{"compound": "bare TiN(100) surface versus an amorphous SiO₂ surface with 4.1 OH per nm²", "system": "initial uptake of RuO4 after the inhibitor ethanethiol (100 Pa; a layer with a one-molecule gap in each cell wherever it stays), precursor at 10 Pa", "method": "transition-state theory on rev-vdW-DF2//r²SCAN+rVV10 (no better than guessing on published processes)", "remark": "this method missed its lab check on sticking probabilities; first steps on ideal surfaces, not a film's selectivity; one patch of a glass that a learned potential made; the limits are for a further step that takes 1 s or no time; the slab has a lower form; this approach missed its lab check on selectivity; uptake on TiN(100) is rough", "lower limit of log10 of the uptake rate on TiN(100) over that on SiO₂ at 150 °C": 12.2, "lower limit of log10 of the uptake rate on TiN(100) over that on SiO₂ at 250 °C": 10.7, "lower limit of log10 of the uptake rate on TiN(100) over that on SiO₂ at 350 °C": 9.6, "upper-bound log10 uptake-rate ratio TiN(100)/SiO₂ at 150 °C": 24.7, "upper-bound log10 uptake-rate ratio TiN(100)/SiO₂ at 250 °C": 23.1, "upper-bound log10 uptake-rate ratio TiN(100)/SiO₂ at 350 °C": 21.9}